Crystal	Space group	System	Method	Remark	Substitution energy [eV]
ε-InSe	-	Ag substituting for In (AgIn) (site 1 of 2), 1/16 substitution	HSE06+D3(BJ)	doubtful: it includes the strain energy of another functional's geometry	2.38
Sc3SiTe2	C2/m, monoclinic	Se substituting for Te (SeTe) (site 2 of 3), 1/12 substitution	DFT (r2SCAN)	-	-0.79
ordered ZnSe0.5Te0.5	P3m1, trigonal	Sb substituting for Zn (SbZn) (next to 1 Se and 3 Te), 1/18 substitution	PBEsol+D3(BJ)	doubtful: it includes the strain energy of another functional's geometry	2.78
L12 TiPt3	-	Pb substituting for Pt (PbPt), 1/24 substitution	DFT (PBEsol)	-	3.33
ordered MoS0.5Se1.5	Pmm2, orthorhombic	Fe substituting for Mo (FeMo) (site 3 of 4), 1/8 substitution	LAK	doubtful: it includes the strain energy of another functional's geometry	3.01
CaAg5F8	I-4	Cu substituting for Ag (4-fold site), 1 in 10	WC	doubtful: it includes the strain energy of another functional's geometry	-0.68
CaPd12Sn3	P4/mmm, tetragonal	Pb substituting for Sn (PbSn) (site 2 of 2), 1/6 substitution	DFT (r2SCAN)	-	0.73
Mg2VO4	Fd-3m, cubic	Cr substituting for vanadium (Cr(V)), 1/4 substitution	DFT (PBEsol)	-	1.67
TiW7	P-4m2, tetragonal	Ag substituting for Ti (AgTi), 1/4 substitution	vdW-DF3-opt1	doubtful: it includes the strain energy of another functional's geometry	2.77
RhGaSe3	-	Zn substituting for Ga in a sheet, 1 in 4	DFT (r2SCAN)	-	0.82
ordered Ba0.5Ca0.5SnO3	Pmn21, orthorhombic	N substituting for O (NO) (site 1 of 4), 1/24 substitution	DFT-LDA	doubtful: it includes the strain energy of another functional's geometry	4.90
AlB2-type ZrB2	-	Zn substituting for Zr (ZnZr), 1/8 substitution	mBEEF	doubtful: it includes the strain energy of another functional's geometry	4.74
TaAt4	C2/m, monoclinic	S substituting for At (SAt) (site 3 of 3), 1/24 substitution	r2SCAN+D3(BJ)	-	0.10
SrRuGe3	I4mm, tetragonal	Os substituting for Ru (OsRu), 1/5 substitution	r2SCAN+SOC	-	0.54
rhombohedral perovskite LaGaO3	-	Sr substituting for La (SrLa), 1/8 substitution	r2SCAN+D4	-	3.96
Hf4GaGeC2	P-6m2, hexagonal	F substituting for C (FC), 1/8 substitution	PET-MAD-S 1.6 (machine-learned potential)	-	-0.39
eulytite (Bi4Si3O12)	-	Hf substituting for Bi (HfBi), 1/8 substitution	DFT (r2SCAN)	doubtful	-3.60
Hg4SiSe6	Cc, monoclinic	Al substituting for Si (AlSi), 1/4 substitution	hybrid DFT (HSE06)	doubtful: a missing or small moment may come from starting with too little spin, or none	0.42
MnPd6Ni	P4/mmm, tetragonal	Li substituting for Pd (LiPd) (next to 2 Mn, 2 Ni and 8 Pd), 1/24 substitution	PET-OMat-S (machine-learned potential)	-	-0.61
La4InGa2	R-3m, rhombohedral	Mg substituting for In (MgIn), 1/4 substitution	DFT (PBEsol)	-	0.59
U2Co2In	P4/mbm, tetragonal	Y substituting for U (YU), 1/12 substitution	hybrid DFT (HSE06)	doubtful: it includes the strain energy of another functional's geometry	-1.52
IrSn	P-3m1, trigonal	Ni substituting for Sn (NiSn), 1/18 substitution	r2SCAN+rVV10	doubtful	2.80
TaNi	P4/nmm	V substituting for Ta, 1 in 16	r2SCAN+SOC	doubtful: it includes the strain energy of another functional's geometry	0.36
Ta3Al2C	P4132, cubic	Na substituting for Al (NaAl), 1/8 substitution	hybrid DFT (HSE06)	doubtful: it includes the strain energy of another functional's geometry	3.46
ScIn2N3	P-3m1, trigonal	Mg substituting for Sc (MgSc), 1/4 substitution	DFT (PBEsol)	-	3.35
ordered AgGe0.5Si0.5Te2	Fmm2, orthorhombic	Au substituting for Ge (AuGe), 1/4 substitution	DFT (PBEsol)	doubtful	-0.03
MgRh2PtB	P4/mmm	Ga substituting for B, 1 in 8	DFT (PBEsol)	-	1.80
Ba2CuZnO4	P4/mmm, tetragonal	Li substituting for Cu (LiCu), 1/4 substitution	hybrid DFT (HSE06)	-	-2.40
TiIrCo4	F-43m, cubic	Cu substituting for Co (CuCo), 1/16 substitution	AM05	doubtful: it includes the strain energy of another functional's geometry	0.42
ordered NbWSe3.5Te0.5	P1, triclinic	S substituting for Se (SSe) (site 3 of 7), 1/14 substitution	r2SCAN+D3(BJ)	-	-0.44
monoclinic InVO4	C2/m, monoclinic	Ta substituting for vanadium (Ta(V)) (site 1 of 2), 1/4 substitution	hybrid DFT (HSE06)	-	-1.20
Li2ZnSi	P-3m1, trigonal	Ga substituting for Zn (GaZn), 1/18 substitution	BEEF-vdW	doubtful	0.20